Relaxed structures from a DFT study of Cr on Si's site at the Si core of the basal 90° Shockley partial in SiC (P63mc)

They can include metastable forms and reference structures, such as a clean host or a free molecule. Learned potentials proposed many of the starting structures, and made any amorphous part.

The defect in the dipole's cell (C448CrSi447, charge -1, net moment 3 μB), relaxed in r2SCAN:
896
Lattice="19.5304 -20.1947 -1.4829 17.7455 20.1947 1.5496 0 0 12.3107" pbc="T T T"
C 7.01 -2.98 -0.084
Si 5.332 -2.254 -0.102
C 19.102 -17.969 -0.026
Si 20.899 -17.346 -0.03
C 20.984 -15.452 -0.007
C 15.69 -15.421 -0.004
Si 17.462 -14.801 -0.002
Si 22.776 -14.827 -0.002
C 17.501 -12.906 0.016
C 22.815 -12.922 0.022
Si 15.738 -12.272 0.018
Si 21.042 -12.286 0.021
Si 26.389 -12.314 0.044
C 10.429 -10.416 0.026
C 15.737 -10.393 0.034
C 21.052 -10.392 0.039
C 26.399 -10.398 0.05
Si 13.963 -9.777 0.035
Si 19.272 -9.759 0.04
Si 24.618 -9.748 0.046
C 8.647 -7.952 0.005
Si 10.419 -7.358 0.038
C 31.807 -5.312 0.034
Si 6.934 -4.854 -0.033
Si 28.171 -4.572 0.037
C 33.723 -2.804 0.004
C 28.157 -2.606 0.009
Si 31.946 -2.143 -0.002
C 13.941 -7.898 0.051
C 19.249 -7.863 0.058
C 24.613 -7.834 0.059
C 29.971 -7.825 0.052
Si 15.696 -7.257 0.059
Si 21.021 -7.229 0.061
Si 26.397 -7.177 0.06
C 10.411 -5.508 0.061
C 15.643 -5.373 0.082
C 20.966 -5.339 0.079
C 26.378 -5.261 0.069
Si 12.138 -4.819 0.083
Si 17.392 -4.726 0.085
Si 22.737 -4.691 0.083
C 12.082 -2.933 0.13
C 17.276 -2.834 0.106
C 22.618 -2.8 0.105
Si 15.482 -2.218 0.119
Si 20.794 -2.184 0.103
Si 26.189 -2.069 0.094
C 15.254 -0.333 0.145
C 20.569 -0.303 0.119
C 25.741 -0.272 0.141
Si 18.77 0.322 0.116
Si 24.032 0.358 0.146
Si 10.319 -2.408 0.155
Si 13.428 0.279 0.194
C 9.896 -0.574 0.452
C 8.308 -0.559 1.1
C 4.435 -2.876 1.449
Si 7.889 -2.392 1.441
C 2.93 -0.319 1.416
C 29.471 -0.163 1.409
Si 4.757 0.292 1.367
C 4.938 2.183 1.431
Si 6.778 2.767 1.438
Si 18.243 -17.332 1.515
C 23.658 -15.472 1.532
C 18.33 -15.44 1.533
Si 14.84 -14.767 1.539
Si 20.111 -14.812 1.535
Si 7.766 -7.352 1.538
C 7.778 -5.495 1.521
C 30.978 -2.743 1.545
Si 2.711 -2.214 1.454
Si 34.662 -2.182 1.536
Si 29.168 -2.044 1.531
C 34.873 -0.289 1.505
Si 36.677 0.334 1.51
Si 31.335 0.409 1.482
C 31.576 2.287 1.522
Si 33.353 2.884 1.527
C 6.821 4.676 1.494
Si 10.429 10.44 1.543
C 15.799 12.311 1.532
C 21.099 12.282 1.534
Si 17.583 12.932 1.529
Si 22.871 12.885 1.535
Si 12.238 12.979 1.531
C 17.642 14.825 1.509
C 22.907 14.763 1.512
Si 14.091 15.491 1.509
Si 19.433 15.452 1.503
C 19.552 17.349 1.473
Si 17.807 17.996 1.477
C 14.863 -12.885 1.555
C 20.152 -12.913 1.556
C 25.489 -12.946 1.576
Si 13.094 -12.269 1.557
Si 18.384 -12.281 1.558
Si 23.712 -12.295 1.567
C 13.089 -10.402 1.57
C 18.389 -10.393 1.576
C 23.725 -10.391 1.581
Si 11.313 -9.807 1.567
Si 16.614 -9.762 1.577
Si 21.942 -9.754 1.581
Si 27.29 -9.746 1.592
C 11.302 -7.944 1.577
C 16.588 -7.873 1.595
C 21.926 -7.852 1.597
C 27.294 -7.82 1.597
Si 13.053 -7.297 1.592
Si 18.352 -7.241 1.6
Si 23.705 -7.209 1.601
Si 29.076 -7.168 1.589
C 13.018 -5.423 1.618
C 18.294 -5.354 1.619
C 23.662 -5.315 1.617
C 29.087 -5.236 1.579
Si 9.541 -4.918 1.601
Si 14.751 -4.751 1.625
Si 20.054 -4.712 1.622
Si 25.443 -4.645 1.618
Si 30.913 -4.649 1.569
C 19.933 -2.82 1.641
C 25.347 -2.756 1.648
Si 18.127 -2.2 1.645
Si 23.489 -2.151 1.647
C 10.51 2.085 1.647
C 15.938 2.202 1.644
C 21.252 2.228 1.632
C 26.463 2.389 1.609
Si 12.305 2.769 1.644
Si 17.704 2.836 1.631
Si 22.999 2.867 1.628
Si 28.173 3.005 1.55
C 12.237 4.673 1.601
C 17.616 4.726 1.605
C 22.925 4.757 1.602
C 28.192 4.869 1.553
Si 8.627 5.287 1.56
Si 14.022 5.332 1.599
Si 19.383 5.363 1.6
Si 24.673 5.418 1.592
Si 29.952 5.453 1.551
C 8.636 7.219 1.554
C 13.992 7.24 1.576
C 19.34 7.257 1.579
C 24.645 7.296 1.577
C 29.959 7.325 1.565
Si 12.205 7.865 1.568
Si 17.56 7.879 1.575
Si 22.873 7.888 1.576
Si 28.181 7.918 1.567
C 12.206 9.779 1.55
C 17.55 9.771 1.556
C 22.857 9.764 1.561
Si 15.776 10.408 1.551
Si 21.09 10.394 1.554
Si 26.398 10.377 1.566
C 9.556 -3.087 1.665
C 14.65 -2.858 1.656
Si 12.867 -2.26 1.678
C 17.918 -0.316 1.658
C 23.211 -0.281 1.685
Si 16.107 0.309 1.675
Si 21.423 0.336 1.661
C 12.576 -0.377 1.76
Cr 26.781 0.397 1.768
Si 10.705 0.186 1.89
Si 7.491 0.206 2.747
C 5.618 -0.36 2.877
Si 20.901 -17.345 3.048
Si 6.933 -4.854 3.045
C 7.01 -2.98 2.993
Si 5.331 -2.254 2.975
C 32.223 -0.255 3.003
Si 2.07 0.321 2.964
Si 34.024 0.352 3.036
C 7.685 2.105 2.968
C 2.241 2.213 2.986
Si 4.055 2.826 2.979
Si 5.93 5.332 3.034
C 14.972 14.844 3.049
C 20.288 14.807 3.046
Si 22.069 15.421 3.042
Si 16.774 15.467 3.044
C 16.89 17.365 3.02
C 19.104 -17.969 3.051
C 20.985 -15.451 3.07
C 15.697 -15.418 3.075
Si 17.466 -14.799 3.077
Si 22.777 -14.827 3.075
C 17.503 -12.905 3.095
C 22.815 -12.922 3.1
Si 15.739 -12.272 3.097
Si 21.042 -12.286 3.099
Si 26.389 -12.314 3.122
C 10.429 -10.414 3.103
C 15.738 -10.392 3.113
C 21.052 -10.391 3.116
C 26.399 -10.398 3.127
Si 13.963 -9.777 3.113
Si 19.272 -9.759 3.118
Si 24.619 -9.747 3.124
C 8.647 -7.952 3.083
C 13.941 -7.898 3.129
C 19.249 -7.863 3.135
C 24.614 -7.833 3.137
C 29.972 -7.825 3.129
Si 10.419 -7.358 3.115
Si 15.696 -7.257 3.137
Si 21.022 -7.229 3.139
Si 26.398 -7.176 3.139
C 10.411 -5.508 3.139
C 31.809 -5.313 3.107
Si 28.178 -4.575 3.121
C 33.73 -2.807 3.079
C 28.17 -2.611 3.103
Si 31.957 -2.142 3.071
Si 28.83 0.589 3.059
C 34.205 2.242 3.062
C 29.042 2.437 3.088
Si 9.545 2.692 3.138
Si 25.604 2.93 3.142
Si 30.78 2.965 3.075
C 9.528 4.626 3.117
C 14.936 4.71 3.144
C 20.278 4.736 3.142
C 25.554 4.817 3.13
C 30.827 4.836 3.088
Si 11.321 5.297 3.131
Si 16.712 5.353 3.139
Si 22.037 5.375 3.136
Si 27.304 5.459 3.096
C 11.311 7.22 3.109
C 16.671 7.252 3.117
C 21.997 7.265 3.117
C 27.297 7.326 3.104
Si 9.531 7.866 3.093
Si 14.886 7.873 3.112
Si 20.223 7.88 3.114
Si 25.522 7.907 3.111
C 9.537 9.788 3.082
C 14.882 9.773 3.092
C 20.208 9.766 3.096
C 25.512 9.771 3.105
Si 13.104 10.418 3.086
Si 18.439 10.403 3.091
Si 23.739 10.382 3.097
C 13.125 12.33 3.071
C 18.457 12.299 3.071
C 23.739 12.258 3.079
Si 14.918 12.947 3.067
Si 20.234 12.917 3.069
C 15.643 -5.374 3.16
C 20.967 -5.34 3.157
C 26.382 -5.26 3.15
Si 12.138 -4.819 3.161
Si 17.392 -4.726 3.162
Si 22.738 -4.691 3.161
C 12.082 -2.933 3.207
C 17.275 -2.834 3.183
C 22.62 -2.801 3.184
Si 10.319 -2.408 3.233
Si 15.481 -2.218 3.196
Si 20.796 -2.186 3.181
Si 26.222 -2.082 3.197
C 15.253 -0.333 3.223
C 20.574 -0.304 3.197
Si 18.773 0.322 3.194
Si 24.091 0.364 3.213
C 13.245 2.171 3.195
C 18.607 2.215 3.173
C 23.881 2.254 3.168
Si 15.021 2.818 3.178
Si 20.364 2.848 3.166
Si 13.428 0.279 3.271
C 25.85 -0.257 3.377
C 9.895 -0.574 3.529
C 8.307 -0.559 4.178
Si 4.757 0.292 4.445
C 4.435 -2.876 4.526
Si 7.888 -2.392 4.519
Si 2.711 -2.214 4.531
C 2.929 -0.318 4.494
C 29.702 -0.202 4.501
C 4.938 2.183 4.509
Si 6.778 2.767 4.516
C 19.552 17.349 4.55
C 18.005 19.892 4.529
Si 18.249 -17.331 4.595
C 23.658 -15.472 4.61
C 18.333 -15.439 4.612
Si 14.836 -14.773 4.616
Si 20.112 -14.811 4.614
C 14.86 -12.889 4.633
C 20.153 -12.912 4.635
Si 13.093 -12.269 4.635
Si 18.385 -12.281 4.637
Si 23.713 -12.295 4.644
C 13.089 -10.402 4.649
Si 11.313 -9.807 4.645
Si 7.766 -7.352 4.615
C 7.778 -5.495 4.598
Si 30.924 -4.659 4.647
C 31.006 -2.762 4.623
Si 34.666 -2.183 4.612
Si 29.218 -2.045 4.609
C 34.877 -0.289 4.58
Si 36.68 0.334 4.586
Si 31.446 0.391 4.56
C 31.604 2.283 4.604
Si 33.368 2.887 4.608
Si 28.171 3.033 4.626
C 6.82 4.676 4.571
C 28.183 4.882 4.635
Si 8.627 5.288 4.637
Si 29.952 5.457 4.629
C 8.636 7.219 4.631
C 29.957 7.327 4.644
Si 12.205 7.865 4.645
Si 28.18 7.92 4.644
C 12.206 9.779 4.627
C 17.55 9.771 4.633
C 22.857 9.764 4.638
Si 10.429 10.44 4.62
Si 15.776 10.408 4.628
Si 21.09 10.394 4.632
Si 26.397 10.378 4.643
C 15.799 12.311 4.609
C 21.099 12.282 4.612
Si 17.583 12.932 4.606
Si 22.871 12.885 4.612
Si 12.239 12.978 4.606
C 17.642 14.825 4.586
C 22.907 14.763 4.589
Si 14.094 15.489 4.585
Si 19.433 15.452 4.58
Si 17.807 17.996 4.553
C 25.489 -12.946 4.654
C 18.389 -10.392 4.654
C 23.725 -10.39 4.659
Si 16.614 -9.762 4.656
Si 21.942 -9.754 4.659
Si 27.291 -9.746 4.669
C 11.301 -7.944 4.655
C 16.588 -7.873 4.673
C 21.926 -7.852 4.675
C 27.296 -7.821 4.675
Si 13.053 -7.297 4.67
Si 18.352 -7.241 4.677
Si 23.706 -7.209 4.678
Si 29.079 -7.169 4.668
C 13.018 -5.423 4.696
C 18.293 -5.354 4.697
C 23.663 -5.315 4.695
C 29.094 -5.239 4.659
Si 9.541 -4.918 4.679
Si 14.751 -4.751 4.703
Si 20.054 -4.712 4.699
Si 25.444 -4.649 4.7
C 9.556 -3.087 4.743
C 14.649 -2.858 4.733
C 19.932 -2.821 4.718
C 25.348 -2.759 4.734
Si 18.126 -2.201 4.722
Si 23.492 -2.151 4.723
C 17.918 -0.316 4.734
Si 21.433 0.336 4.733
C 10.51 2.085 4.724
C 15.938 2.202 4.721
C 21.256 2.228 4.707
C 26.445 2.382 4.705
Si 12.304 2.769 4.722
Si 17.704 2.836 4.708
Si 23.002 2.867 4.699
C 12.237 4.673 4.679
C 17.616 4.726 4.682
C 22.926 4.756 4.677
Si 14.022 5.332 4.677
Si 19.383 5.363 4.676
Si 24.673 5.419 4.663
C 13.992 7.24 4.654
C 19.34 7.257 4.656
C 24.646 7.296 4.653
Si 17.56 7.879 4.652
Si 22.873 7.889 4.652
Si 12.867 -2.26 4.755
C 12.575 -0.377 4.837
C 23.232 -0.276 4.754
Si 16.107 0.309 4.752
Si 26.675 0.523 4.867
Si 10.704 0.186 4.968
Si 7.49 0.206 5.825
C 5.618 -0.36 5.955
Si 2.07 0.321 6.042
Si 28.847 0.546 5.959
C 7.685 2.105 6.045
C 19.107 -17.969 6.132
Si 20.902 -17.345 6.127
C 20.986 -15.451 6.149
Si 6.933 -4.854 6.123
C 7.009 -2.98 6.071
Si 5.331 -2.254 6.053
C 32.269 -0.263 6.102
Si 34.049 0.35 6.127
C 2.241 2.213 6.064
C 34.215 2.242 6.144
C 29.02 2.403 6.146
Si 4.055 2.826 6.056
Si 30.773 2.948 6.145
Si 5.93 5.332 6.112
C 13.125 12.33 6.148
C 18.457 12.299 6.148
Si 14.918 12.946 6.145
Si 20.233 12.917 6.146
C 14.974 14.842 6.126
C 20.288 14.807 6.124
Si 22.068 15.421 6.119
Si 16.776 15.466 6.121
C 16.893 17.364 6.098
C 15.693 -15.422 6.151
Si 17.464 -14.8 6.154
Si 22.777 -14.827 6.153
C 17.501 -12.906 6.172
C 22.816 -12.922 6.178
Si 15.737 -12.274 6.174
Si 21.042 -12.286 6.177
Si 26.389 -12.314 6.2
C 10.429 -10.414 6.181
C 15.737 -10.394 6.191
C 21.052 -10.391 6.194
C 26.399 -10.398 6.205
Si 13.963 -9.777 6.191
Si 19.272 -9.759 6.196
Si 24.619 -9.747 6.202
C 8.647 -7.952 6.16
C 13.941 -7.898 6.207
C 19.249 -7.863 6.213
C 24.615 -7.832 6.215
C 29.973 -7.826 6.207
Si 10.419 -7.358 6.193
Si 15.696 -7.257 6.215
Si 21.022 -7.229 6.217
Si 26.4 -7.177 6.217
C 10.411 -5.508 6.217
C 15.643 -5.374 6.237
C 20.966 -5.339 6.234
C 26.385 -5.26 6.228
C 31.813 -5.318 6.188
Si 12.138 -4.819 6.238
Si 17.391 -4.726 6.24
Si 22.737 -4.691 6.237
Si 28.18 -4.571 6.195
C 33.74 -2.813 6.159
C 28.175 -2.602 6.17
Si 31.973 -2.147 6.151
C 18.607 2.215 6.249
C 23.873 2.258 6.249
Si 9.545 2.692 6.215
Si 20.364 2.848 6.241
Si 25.581 2.96 6.232
C 9.528 4.626 6.194
C 14.936 4.71 6.221
C 20.278 4.736 6.218
C 25.55 4.829 6.208
C 30.819 4.823 6.163
Si 11.321 5.297 6.208
Si 16.712 5.353 6.216
Si 22.036 5.376 6.212
Si 27.301 5.469 6.176
C 11.311 7.22 6.186
C 16.672 7.252 6.194
C 21.997 7.265 6.194
C 27.295 7.331 6.184
Si 9.531 7.866 6.171
Si 14.886 7.873 6.189
Si 20.222 7.881 6.191
Si 25.52 7.909 6.189
C 9.537 9.788 6.16
C 14.882 9.773 6.17
C 20.207 9.766 6.174
C 25.511 9.773 6.183
Si 13.104 10.418 6.164
Si 18.439 10.403 6.169
Si 23.738 10.383 6.175
C 23.738 12.258 6.156
C 12.082 -2.933 6.285
C 17.275 -2.834 6.26
C 22.618 -2.799 6.258
Si 10.319 -2.408 6.311
Si 15.481 -2.218 6.273
Si 20.794 -2.186 6.257
Si 26.223 -2.063 6.268
C 15.252 -0.333 6.3
C 20.577 -0.303 6.269
Si 13.427 0.279 6.348
Si 18.773 0.322 6.269
Si 24.066 0.364 6.307
C 13.245 2.171 6.273
Si 15.021 2.818 6.255
C 25.862 -0.214 6.4
C 9.895 -0.574 6.607
C 8.307 -0.559 7.255
C 29.646 -0.195 7.523
Si 4.756 0.292 7.523
C 4.435 -2.876 7.604
Si 7.888 -2.392 7.596
Si 2.71 -2.214 7.609
C 2.928 -0.318 7.573
Si 31.422 0.387 7.618
C 4.938 2.183 7.587
Si 6.777 2.767 7.594
C 6.82 4.676 7.649
C 19.553 17.349 7.628
Si 17.808 17.996 7.632
C 18.004 19.892 7.609
Si 18.245 -17.332 7.672
C 23.658 -15.472 7.688
C 18.33 -15.44 7.689
Si 14.833 -14.776 7.692
Si 20.111 -14.812 7.691
C 14.859 -12.892 7.71
C 20.152 -12.913 7.712
C 25.489 -12.946 7.731
Si 13.091 -12.271 7.712
Si 18.384 -12.282 7.714
Si 23.713 -12.295 7.722
C 13.089 -10.404 7.726
C 18.389 -10.393 7.731
C 23.725 -10.391 7.737
Si 11.313 -9.807 7.723
Si 16.613 -9.763 7.733
Si 21.942 -9.754 7.737
Si 27.291 -9.747 7.747
C 11.301 -7.944 7.733
Si 7.766 -7.352 7.693
Si 13.053 -7.297 7.748
Si 29.079 -7.169 7.745
C 7.778 -5.495 7.676
C 29.093 -5.237 7.735
Si 30.923 -4.658 7.724
C 31.003 -2.76 7.698
Si 34.669 -2.184 7.693
Si 29.21 -2.046 7.675
C 34.887 -0.291 7.67
Si 36.684 0.334 7.671
C 31.594 2.277 7.676
Si 33.363 2.884 7.683
Si 28.169 3.022 7.693
C 28.181 4.873 7.706
Si 8.627 5.287 7.715
Si 24.667 5.426 7.743
Si 29.949 5.453 7.704
C 8.636 7.219 7.709
C 13.992 7.24 7.731
C 19.34 7.257 7.733
C 24.643 7.3 7.73
C 29.956 7.324 7.72
Si 12.205 7.865 7.723
Si 17.56 7.879 7.73
Si 22.871 7.891 7.73
Si 28.18 7.921 7.723
C 12.207 9.778 7.705
C 17.55 9.771 7.711
C 22.856 9.765 7.716
Si 10.429 10.439 7.698
Si 15.776 10.408 7.706
Si 21.089 10.395 7.71
Si 26.397 10.378 7.721
C 15.799 12.31 7.687
C 21.099 12.283 7.689
Si 17.583 12.932 7.684
Si 22.871 12.885 7.69
Si 12.241 12.976 7.686
C 17.642 14.825 7.664
C 22.907 14.763 7.667
Si 14.098 15.486 7.664
Si 19.433 15.452 7.658
C 16.587 -7.874 7.751
C 21.927 -7.852 7.753
C 27.296 -7.822 7.752
Si 18.351 -7.241 7.755
Si 23.706 -7.208 7.756
C 13.018 -5.423 7.773
C 18.293 -5.354 7.774
C 23.663 -5.312 7.771
Si 9.541 -4.918 7.757
Si 14.751 -4.751 7.781
Si 20.053 -4.712 7.776
Si 25.445 -4.644 7.773
C 9.556 -3.087 7.821
C 14.65 -2.858 7.811
C 19.93 -2.821 7.794
C 25.349 -2.749 7.8
Si 12.867 -2.26 7.833
Si 18.125 -2.2 7.799
Si 23.486 -2.154 7.8
C 17.915 -0.316 7.809
C 23.216 -0.279 7.834
Si 16.106 0.309 7.828
Si 21.42 0.336 7.811
C 10.51 2.085 7.802
C 15.938 2.202 7.798
C 21.25 2.229 7.785
C 26.434 2.392 7.78
Si 12.305 2.769 7.799
Si 17.704 2.836 7.785
Si 22.992 2.872 7.78
C 12.237 4.673 7.756
C 17.616 4.726 7.759
C 22.923 4.759 7.755
Si 14.022 5.332 7.754
Si 19.383 5.363 7.754
C 12.576 -0.377 7.915
Si 10.705 0.186 8.046
Si 26.628 0.542 7.984
Si 7.491 0.206 8.903
C 5.618 -0.36 9.033
Si 28.821 0.549 9.001
C 7.01 -2.98 9.149
Si 5.331 -2.255 9.131
Si 2.07 0.321 9.123
C 7.685 2.105 9.123
C 2.241 2.212 9.144
Si 4.055 2.826 9.135
C 19.101 -17.97 9.209
Si 20.899 -17.346 9.204
C 20.984 -15.452 9.226
C 15.691 -15.423 9.228
Si 17.462 -14.801 9.231
Si 22.776 -14.827 9.231
C 17.501 -12.907 9.249
C 8.647 -7.952 9.238
Si 6.933 -4.854 9.2
C 33.734 -2.81 9.237
C 28.166 -2.603 9.242
Si 31.963 -2.148 9.228
C 32.236 -0.261 9.175
Si 34.031 0.35 9.203
C 34.208 2.241 9.22
C 29.009 2.397 9.214
Si 30.766 2.944 9.217
C 30.814 4.819 9.238
Si 5.93 5.332 9.19
Si 9.531 7.866 9.249
C 9.537 9.787 9.237
C 14.882 9.773 9.248
Si 13.105 10.418 9.242
Si 18.438 10.403 9.246
C 13.126 12.329 9.227
C 18.456 12.3 9.226
C 23.738 12.258 9.234
Si 14.919 12.945 9.224
Si 20.233 12.917 9.224
C 14.975 14.841 9.206
C 20.287 14.807 9.202
Si 22.068 15.421 9.197
Si 16.776 15.466 9.2
C 16.895 17.363 9.177
C 22.815 -12.922 9.255
Si 15.737 -12.275 9.252
Si 21.042 -12.286 9.255
Si 26.389 -12.314 9.277
C 10.429 -10.416 9.259
C 15.737 -10.394 9.268
C 21.052 -10.392 9.272
C 26.399 -10.398 9.283
Si 13.963 -9.778 9.268
Si 19.272 -9.759 9.273
Si 24.619 -9.748 9.279
C 13.941 -7.898 9.284
C 19.249 -7.863 9.29
C 24.614 -7.833 9.292
C 29.972 -7.826 9.285
Si 10.419 -7.358 9.271
Si 15.696 -7.257 9.292
Si 21.021 -7.23 9.294
Si 26.399 -7.178 9.292
C 10.411 -5.508 9.294
C 15.643 -5.373 9.315
C 20.965 -5.34 9.311
C 26.383 -5.263 9.301
C 31.811 -5.317 9.266
Si 12.138 -4.819 9.316
Si 17.392 -4.726 9.317
Si 22.736 -4.691 9.315
Si 28.176 -4.573 9.27
C 17.275 -2.834 9.338
C 22.614 -2.801 9.334
Si 20.79 -2.185 9.334
Si 26.213 -2.072 9.342
C 20.563 -0.303 9.344
Si 18.766 0.322 9.345
C 18.604 2.215 9.327
C 23.864 2.26 9.325
Si 9.545 2.692 9.293
Si 15.021 2.818 9.333
Si 20.36 2.849 9.321
Si 25.57 2.967 9.315
C 9.528 4.626 9.272
C 14.936 4.71 9.299
C 20.276 4.737 9.296
C 25.546 4.832 9.284
Si 11.321 5.297 9.286
Si 16.712 5.353 9.294
Si 22.035 5.378 9.292
Si 27.3 5.465 9.253
C 11.311 7.22 9.264
C 16.672 7.252 9.272
C 21.996 7.266 9.272
C 27.296 7.328 9.26
Si 14.886 7.873 9.267
Si 20.222 7.881 9.27
Si 25.52 7.909 9.267
C 20.207 9.767 9.252
C 25.511 9.772 9.26
Si 23.738 10.383 9.252
C 12.082 -2.933 9.363
Si 10.319 -2.408 9.388
Si 15.481 -2.218 9.351
C 15.253 -0.333 9.378
Si 13.428 0.279 9.426
Si 24.036 0.366 9.391
C 13.245 2.171 9.35
C 25.827 -0.22 9.464
C 9.895 -0.574 9.685
C 8.308 -0.559 10.333
C 29.598 -0.194 10.594
Si 4.758 0.292 10.601
C 4.435 -2.876 10.682
Si 7.889 -2.392 10.674
Si 2.711 -2.214 10.687
C 2.93 -0.319 10.651
Si 36.674 0.334 10.75
Si 31.389 0.389 10.696
C 4.938 2.183 10.665
C 31.586 2.277 10.75
Si 6.778 2.767 10.671
C 6.821 4.676 10.727
C 17.642 14.825 10.743
C 22.907 14.763 10.745
Si 14.096 15.487 10.742
Si 19.433 15.452 10.736
C 19.552 17.349 10.707
Si 17.807 17.996 10.711
C 18.004 19.892 10.692
Si 18.24 -17.333 10.75
C 23.657 -15.472 10.765
C 18.328 -15.441 10.766
Si 14.833 -14.774 10.77
Si 20.109 -14.812 10.769
C 14.859 -12.891 10.788
C 20.152 -12.913 10.789
C 25.488 -12.946 10.809
Si 13.092 -12.271 10.789
Si 18.383 -12.282 10.791
Si 23.712 -12.295 10.8
C 13.089 -10.403 10.803
C 18.389 -10.393 10.808
C 23.725 -10.391 10.814
Si 11.313 -9.807 10.801
Si 16.614 -9.763 10.81
Si 21.941 -9.755 10.814
Si 27.291 -9.746 10.825
C 11.302 -7.944 10.81
C 16.588 -7.873 10.828
C 21.925 -7.853 10.83
C 27.295 -7.821 10.83
Si 7.766 -7.353 10.771
Si 13.053 -7.297 10.825
Si 18.351 -7.241 10.832
Si 23.704 -7.211 10.833
Si 29.077 -7.168 10.822
C 7.778 -5.495 10.754
C 23.659 -5.317 10.848
C 29.089 -5.237 10.812
Si 9.541 -4.918 10.834
Si 25.44 -4.652 10.845
Si 30.918 -4.656 10.802
C 30.991 -2.757 10.775
Si 34.66 -2.183 10.772
Si 29.194 -2.051 10.754
C 34.865 -0.289 10.751
C 26.424 2.389 10.849
Si 33.357 2.883 10.759
Si 28.16 3.017 10.769
C 12.237 4.672 10.834
C 17.616 4.726 10.837
C 22.922 4.76 10.833
C 28.179 4.869 10.781
Si 8.627 5.287 10.793
Si 14.022 5.332 10.832
Si 19.383 5.363 10.833
Si 24.668 5.425 10.826
Si 29.947 5.45 10.782
C 8.637 7.219 10.787
C 13.992 7.24 10.809
C 19.34 7.257 10.812
C 24.644 7.299 10.809
C 29.955 7.322 10.798
Si 12.205 7.865 10.801
Si 17.56 7.879 10.808
Si 22.871 7.89 10.809
Si 28.179 7.918 10.801
C 12.207 9.778 10.783
C 17.55 9.771 10.789
C 22.856 9.765 10.794
Si 10.429 10.44 10.776
Si 15.776 10.408 10.784
Si 21.089 10.395 10.788
Si 26.397 10.377 10.799
C 15.799 12.31 10.766
C 21.099 12.283 10.767
Si 17.583 12.932 10.762
Si 22.871 12.885 10.768
Si 12.24 12.977 10.764
C 13.018 -5.423 10.851
C 18.293 -5.354 10.852
Si 14.751 -4.751 10.858
Si 20.053 -4.712 10.855
C 9.556 -3.087 10.898
C 14.65 -2.858 10.889
C 19.932 -2.82 10.873
C 25.337 -2.768 10.864
Si 12.867 -2.26 10.911
Si 18.126 -2.2 10.878
Si 23.48 -2.151 10.876
C 17.917 -0.315 10.89
C 23.181 -0.278 10.905
Si 16.107 0.309 10.907
Si 21.406 0.337 10.885
C 10.51 2.085 10.88
C 15.938 2.202 10.876
C 21.246 2.23 10.863
Si 12.305 2.769 10.877
Si 17.704 2.836 10.864
Si 22.991 2.872 10.864
C 12.576 -0.377 10.993
Si 10.705 0.186 11.123
Si 26.574 0.535 11.063
Si 7.491 0.206 11.98
C 5.619 -0.36 12.11
Si 28.775 0.566 12.079
Si 2.07 0.321 12.198
C 7.685 2.105 12.201
C 2.241 2.212 12.22
Si 4.055 2.826 12.212
C 32.189 -0.253 12.266
Si 34.008 0.353 12.286
C 34.199 2.241 12.298
C 29.013 2.403 12.286
Si 30.762 2.949 12.292
C 9.528 4.626 12.35
C 30.815 4.822 12.315
Si 5.93 5.332 12.267
Si 27.303 5.457 12.335
C 11.311 7.22 12.342
C 16.672 7.252 12.35
C 27.297 7.324 12.338
Si 9.531 7.866 12.326
Si 14.886 7.873 12.345
Si 20.222 7.88 12.348
Si 25.522 7.906 12.346
C 9.537 9.788 12.315
C 14.882 9.773 12.326
C 20.207 9.766 12.329
C 25.512 9.771 12.339
Si 13.104 10.418 12.32
Si 18.439 10.403 12.324
Si 23.739 10.382 12.33
C 13.125 12.331 12.306
C 18.457 12.299 12.304
C 23.739 12.257 12.312
Si 14.918 12.947 12.302
Si 20.234 12.917 12.302
C 14.972 14.844 12.285
C 20.288 14.807 12.28
Si 22.069 15.421 12.275
Si 16.774 15.467 12.278
C 16.89 17.365 12.256
C 13.245 2.171 12.428
C 18.605 2.215 12.406
C 23.866 2.257 12.402
Si 9.545 2.692 12.371
Si 15.021 2.818 12.411
Si 20.361 2.848 12.4
Si 25.585 2.95 12.405
C 14.936 4.71 12.377
C 20.277 4.737 12.375
C 25.548 4.827 12.362
Si 11.321 5.297 12.364
Si 16.712 5.353 12.372
Si 22.036 5.376 12.371
C 21.997 7.265 12.351
C 18.004 19.892 13.765
